Simulation summary

body-centered cubic strontium / BLYP / electronic density of states near the Fermi level (within about 0.2 eV) 0.832 states/eV per atom / Fermi velocity averaged over the Fermi surface 3.244 10⁵ m/s